Simulation summary

With transition-state theory on rev-vdW-DF2//r2SCAN+rVV10, we obtain for the reaction O-H* + MoCl5 → O-MoCl4* + HCl at a full inhibitor layer of pivalic acid (bound by tBuCOOH + OH* → C5H9O2* + H2O; 2.8 per nm²) on amorphous SiO2 with 4.1×10¹⁴ OH/cm² (surface cell area 1.45 nm², p = 10 Pa) (remark: not checked against measurements; one patch of a glass that a learned potential made; the slab has a lower form; with estimated vibrations) a lg(k/s⁻¹) for the reaction starting from the adsorbed state, 400 °C of -1.1. With transition-state theory on rev-vdW-DF2//r2SCAN+rVV10, we obtain for the reaction SiMe2(nBu)(NMe2) → SiMe2(nBu)* + NMe2* (SiMe2(nBu)(NMe2) = butyl(dimethylamino)dimethylsilane) on amorphous HfO2 with 6.7 OH per nm² (1.19 nm² cell, gas at 10 Pa) (remark: this method missed its lab check on sticking probabilities; a lower path may exist; crowded by its periodic images; one patch of a glass that a learned potential made; with estimated vibrations) a lg(k/s⁻¹) for the reaction starting from the adsorbed state, 250 °C of -4.5. Calculations on the reaction N-H* + MoO2Cl2 → N-MoO2Cl* + HCl at a full inhibitor layer of HCOOH (bound by HCOOH + NH2* → CHO2* + NH3; 4.3 per nm²) on amorphous Si3N4 surface with 4.3 NH2 nm⁻² and 4.3 NH nm⁻² (surface cell area 1.16 nm², p = 10 Pa) with transition-state theory on HSE06-D3(BJ)//r2SCAN+rVV10 (remark: not checked against measurements; an unconfirmed saddle; its edge-sharing tetrahedra may be unusually reactive; one patch of a glass that a learned potential made; the slab has a lower form; with estimated vibrations) yield a lg(k/s⁻¹) for the reaction starting from the adsorbed state, 400 °C of 4.5. With transition-state theory on optB88-vdW//r2SCAN+rVV10, we obtain for the reaction [C5H7O2]* + Ru(chd)(CO)3 → [C5H7O2]Ru(chd)(CO)2* + CO (Ru(chd)(CO)3 = tricarbonyl(1,3-cyclohexadiene)ruthenium) at a full inhibitor layer of acetylacetone (enol) (bound by Hacac → C5H7O2* + ½ H2; 2.5 per nm²), less one molecule per cell, on bare (0001) face of ruthenium (surface cell area 1.57 nm², p = 10 Pa) (remark: not checked against measurements; an unconfirmed saddle; with estimated vibrations) a lg(k/s⁻¹) for the reaction starting from the adsorbed state, 250 °C of -8.7. With transition-state theory on optB88-vdW//r2SCAN+rVV10, we obtain for the reaction O-H* + Mo(PhEt)2 → O-Mo(PhEt)(PhEt·H)* (Mo(PhEt)2 = bis(ethylbenzene)molybdenum) at a full inhibitor layer of butylphosphonic acid (bound by BuPO3H2 + OH* → PC4H10O3* + H2O; 5.4 per nm²) on amorphous Al2O3 with 7.2×10¹⁴ OH/cm² (surface cell area 1.11 nm², p = 10 Pa) (remark: not checked against measurements; a surface atom is drawn up, over an unknown barrier; crowded by its periodic images; from a constrained structure, not a true saddle; one patch of a glass that a learned potential made; the reference layer relaxed to a lower form; the slab has a lower form; with estimated vibrations) a lg(k/s⁻¹) for the reaction starting from the adsorbed state, 250 °C of -149.0.